Computed values

Crystal	System	Functional	Remark	Result
Ru(PhEt) adsorbed on Ru(10-15)	PhEt: ethylbenzene	RPBE//rev-vdW-DF2	the same calculation in rev-vdW-DF2 missed its lab check	formation energy (reference species: Ru(s), CH4(g), H2(g)) 7.93 eV
SiH3SiHSiH3 on Si-terminated C54 TiSi2(111) with a preadsorbed titanium density of 17.6 × 10¹⁴ atoms/cm²	periodic surface cell of 1.36 square nanometres	optB88-vdW//rev-vdW-DF2	the same calculation in rev-vdW-DF2 missed its lab check on clean surfaces; an adsorbed state may be short-lived	formation energy referenced to gas-phase SiH4 and H2 -2.60 eV; shift in adsorption energy vs. the clean surface (positive if weaker) -1.90 eV
O vacancy near the Al2O3/As-terminated In0.5Ga0.5As(001) interface	4.1 Å into the amorphous Al2O3 from interface 1, the upper As-terminated (001) face of In0.5Ga0.5As against Al2O3, at a site bonded to 3 Al, Fermi level at the VBM of In0.5Ga0.5As, against O2 molecules	r²SCAN	one site in one model; not converged with the cell's size; not checked against measurements	ΔHf (q = 0) 6.51 eV
N_O defect in a-In-Ga-Zn-O with a cation ratio of In:Ga:Zn = 10:1:1	O site originally coordinated by Ga (1.83 Å), Zn (1.94 Å) and In (2.13 Å), EF at the CBM, referenced to ½N2 and ½O2	r²SCAN	a learned potential made the glass; not checked against measurements, and a related check on crystals missed; a single hole may be bound too weakly; one site in one model; may include the glass's own relaxation	charged-state formation energy (q = 0) 4.59 eV
Mo(NH3)Br3 adsorbed on Mo/N-terminated β-Mo2N(001)	-	optB88-vdW//rev-vdW-DF2	the same calculation in rev-vdW-DF2 missed its lab check; some starts fell apart, so it may be short-lived	formation energy taking Mo(s), HBr(g), NH3(g) and H2(g) as the reference states -5.96 eV
Mo(110) with adsorbed Al(CH3)	-	r²SCAN+rVV10//rev-vdW-DF2	the same calculation in rev-vdW-DF2 missed its lab check	formation energy (reference species: Al(s), CH4(g), H2(g)) -0.65 eV
Co(PF3)2 on Si-terminated CoSi2(111)	-	optB88-vdW//rev-vdW-DF2	the same calculation in rev-vdW-DF2 missed its lab check	formation energy taking Co(s), HF(g), PH3(g) and H2(g) as the reference states -5.53 eV
a Si vacancy near the interface of SiO2 on 4H-SiC(11-20)	0.7 Å into the 4H-SiC from interface 2, at a site bonded to 3 C + 1 O, Fermi level at the VBM of 4H-SiC, against Si	r²SCAN	one site in one model; the defect moves or rebonds away from this site; includes a wider rearrangement of the stack; not checked against measurements	ΔHf (q = +1) 2.06 eV
AlH(N(CH3)3) adsorbed on Co(0001)	-	RPBE//rev-vdW-DF2	the same calculation in rev-vdW-DF2 missed its lab check	formation energy taking Al(s), CH4(g), NH3(g) and H2(g) as the reference states 2.19 eV
intact N2 molecule in the interstitial space of amorphous In–Ga–Zn oxide (In/Ga/Zn = 2/1/1)	relative to N2 in the gas phase, Fermi level at the CBM, averaged over positions next to voids	HSE06	a learned potential made the glass; not checked against measurements; without dispersion	charged-state formation energy (q = 0) 1.29 eV
(O2)_i in a-GaZnO (Ga:Zn = 1:2)	cavity-adjacent site, triplet η¹-O2 when q = 0, terminal O not metal-coordinated, bound O at r(Zn–O) = 2.48 Å, EC − EF = 0, relative to O2(g)	HISS	a learned potential made the glass; not checked against measurements, and a related check on crystals missed; without dispersion; one site in one model; includes a lasting rearrangement of the glass	charged-state formation energy (q = 0) 0.23 eV; charged-state formation energy (q = -2) -2.11 eV
CH2N on (010)-oriented NiSi with a mixed Ni/Si terminating layer (crystal axes chosen so that b < a < c)	-	RPBE//rev-vdW-DF2	the same calculation in rev-vdW-DF2 missed its lab check	formation energy taking CH4(g), NH3(g) and H2(g) as reference states 1.65 eV